Calculated properties

compound & symmetry & system & theory & remark & log10 permeability in atoms/(m·s) at 100 °C & log10 permeability in atoms/(m·s) at 400 °C & log10 permeability in atoms/(m·s) at 800 °C \\
\hline
TiAlN2 & I41/amd & Cl migration by the interstitial mechanism, at rest Cl takes a site of N and pushes that atom out, in the fastest direction, within the (001) plane, under 1 bar each of HCl and H2, as if the solution stayed dilute and no compound formed & r2SCAN + harmonic transition-state theory & not checked against measurements; the small cell strains the interstitial, raising its energy; the small cell strains the saddle, raising its energy; a lower path may have been missed & -147.0 & -74.1 & -40.3 \\
iridium monosilicide (IrSi) & Pnma & diffusion of interstitial S, via kick-out of Si by S, along the fastest direction [001], p(S$_2$) = 1 bar, assuming a dilute solution and no compound formation & r2SCAN + harmonic transition-state theory & not checked against measurements; one saddle of the network is mostly a move of host atoms, with an assumed prefactor & -39.2 & -14.0 & -2.3 \\
tantalum hemicarbide (Ta$_2$C) & P$\bar{3}$m1 & diffusion of interstitial N, highest-D direction, (001) in-plane, exposed to NH$_3$ and H$_2$ each at 1 bar, Henrian behavior and no compound precipitation assumed & RPBE + harmonic transition-state theory on rescaled r2SCAN geometries and vibrations & not checked against measurements; one saddle of the network is mostly a move of host atoms, with an assumed prefactor; beyond the dilute limit, so only a formal value & -6.1 & 7.1 & 13.4 \\
ruthenium monosilicide (RuSi) & Pm$\bar{3}$m & diffusion of interstitial Br, Br displaces a lattice Si atom and takes its site en route, HBr and H$_2$ partial pressures of 1 bar each, dilute-solution approximation, compound formation neglected & RPBE + harmonic transition-state theory on rescaled r2SCAN geometries and vibrations & not checked against measurements; the small cell strains the interstitial, raising its energy; the small cell strains the saddle, raising its energy; one saddle of the network is mostly a move of host atoms, with an assumed prefactor; the barrier differs much at the rougher settings that chose the path & -142.3 & -71.2 & -38.2 \\
hafnium diboride (HfB$_2$) & P6/mmm & diffusion of interstitial F, highest-D direction, (001) in-plane, exposed to HF and H$_2$ each at 1 bar, Henrian behavior and no compound precipitation assumed & r2SCAN+rVV10 + harmonic transition-state theory on rescaled r2SCAN geometries and vibrations & not checked against measurements & -80.3 & -36.6 & -16.3 \\
cobalt monosilicide (CoSi) & P2$_1$3 & diffusion of interstitial He, He partial pressure 1 bar, ideal dilute solution model, compounds not considered & r2SCAN + harmonic transition-state theory & not checked against measurements & -70.3 & -32.0 & -14.2 \\
Ni2Al3 & P-3m1 & P migration by the interstitial mechanism, at rest P takes a site of Al and pushes that atom out, in the fastest direction, within the (001) plane, under 1 bar each of PH3 and H2, as if the solution stayed dilute and no compound formed & RPBE + harmonic transition-state theory on rescaled r2SCAN geometries and vibrations & not checked against measurements; one saddle of the network is mostly a move of host atoms, with an assumed prefactor & 0.6 & 10.7 & 15.5 \\
TiSi & Pnma & Br migration by the interstitial mechanism, at rest Br takes a site of Si and pushes that atom out, in the fastest direction, along [010], under 1 bar each of HBr and H2, as if the solution stayed dilute and no compound formed & RPBE + harmonic transition-state theory on rescaled r2SCAN geometries and vibrations & not checked against measurements; the lowest interstitial has a host atom off its site, which may take a high barrier to reach; in the undisturbed crystal it would dissolve less, bind to vacancies more strongly and perhaps move faster; the small cell strains the interstitial, raising its energy; the small cell strains the saddle, raising its energy; one saddle of the network is mostly a move of host atoms, with an assumed prefactor; reaching this path from the most stable site may cost more & -96.4 & -46.1 & -22.7 \\
niobium diboride (NbB$_2$) & P6/mmm & diffusion of interstitial H, tunneling neglected, fastest direction, which lies in the (001) plane, at 1 bar H$_2$, assuming a dilute solution and no compound formation & RPBE + harmonic transition-state theory on rescaled r2SCAN geometries and vibrations & not checked against measurements; the real crystal is probably full of vacancies, unlike this ideal one & -19.0 & -2.1 & 5.7 \\
MoN & Pnma & O migration by the interstitial mechanism, at rest O takes a site of N and pushes that atom out, in the fastest direction, along [010], under 1 bar each of H2O and H2, as if the solution stayed dilute and no compound formed & r2SCAN+rVV10 + harmonic transition-state theory on rescaled r2SCAN geometries and vibrations & not checked against measurements; the defect's cell may have distorted, which slightly raises its energy; the lowest interstitial has a host atom off its site, which may take a high barrier to reach; in the undisturbed crystal it would dissolve less, bind to vacancies much more strongly and perhaps move faster; the small cell strains the saddle, raising its energy; one saddle of the network is mostly a move of host atoms, with an assumed prefactor; one hop wasn't confirmed by a DFT saddle, so a barrier may be higher; a lower path may have been missed; reaching this path from the most stable site may cost more & -57.9 & -23.2 & -6.9 \\